formula & space group & system & functional & remark & result & observed \\
\hline
RaZn2P2 & P-3m1, no. 164 & - & PET-MAD-S 1.6 (machine-learned potential) & without LO-TO splitting & highest Γ-point phonon frequency 300 cm⁻¹ & - \\
thallium monosulfide & I4/mcm, no. 140 & on the lattice of TlSe & B3LYP & - & calculated minimum direct energy gap 2.132 eV & unstrained TlS (α-NaFeO2 type, R-3m): optical gap 1.0 eV (normal conditions, approximate, optical absorption) \\
FePt6Ni & P4/mmm, no. 123 & - & SCAN+rVV10 & doubtful & spin polarization P close to the Fermi level -17.33 % & - \\
TiCuPtAl & F-43m, no. 216 & - & SevenNet-0 (machine-learned potential) & doubtful: it relaxed to a cell whose proportions differ from the given one's by over 8%; without LO-TO splitting & highest Γ-point phonon frequency 291 cm⁻¹ & - \\
Pt2Fe5Pd3 & P2/m & - & DFT-PBEsol & - & crystal density 12.37 g/cc; mean nearest-neighbour distance 2.641 Å; unit-cell parameter a 4.582 Å; unit-cell parameter b 2.669 Å; cell length c 10.94 Å; β angle of the conventional unit cell 97.19 degrees & - \\
Na2HgSiSSe3 & Cm, no. 8 & - & r2SCAN+D3(BJ) & - & CBM effective mass 0.20 m_0 & - \\
CaCdV2O7 & C2, no. 5 & - & DFT-HSE06 & - & unit-cell parameter a 7.154 Å; unit-cell parameter b 9.179 Å; cell length c 4.970 Å; crystal density 3.824 g/cc; mean nearest-neighbour distance 1.800 Å; β angle of the conventional unit cell 102.8 degrees & - \\
Sc3GaO & C2/c, no. 15 & - & DFT-HSE06 & - & N(E) within ~0.2 eV of E_F 0.316 states/eV per atom; ΔE relative to Pm-3m 42.31 meV/atom & - \\
Ba2MgN6C6O6 & R-3 & - & DFT-HSE06 & - & calculated E_gap 5.7 eV & - \\
Ca2FeN2 & C2/m, no. 12 & - & MS0 & not the ground state; doubtful: the average over energy may be far from the value at the Fermi level itself, and can even change the other way & N(E) within ~0.2 eV of E_F 0.114 states/eV per atom & - \\
GeBr4 & I-42m & at 6 GPa & HSE06+D3 & doubtful & hole effective mass m_h* harmonically averaged over directions 0.689 m_0 & - \\
HfSnSe4 & P-3m1, no. 164 & +2% biaxial strain in the (0001) plane & r2SCAN+rVV10 & - & average volume per atom 27 Å³/atom & - \\
TaWCo3Al3 & Pmm2, no. 25 & - & DFT-r2SCAN & doubtful & Debye temperature Θ_D from the average sound velocity 401.4 K & - \\
ZnPb3O4 & Amm2, no. 38 & - & evGW0@r2SCAN & - & calculated minimum direct energy gap 1.135 eV; median ħω of optical transitions 5.414 eV & - \\
Cs2HfO3 & P21/c, no. 14 & - & DFT-HSE06 & doubtful: it includes the strain energy of another functional's geometry & heat of formation -2.5 eV/atom & - \\
Ti2Ag2CoCuAl2 & P-4m2, no. 115 & - & DFT (LDA) & - & bulk modulus B_0 161 GPa & - \\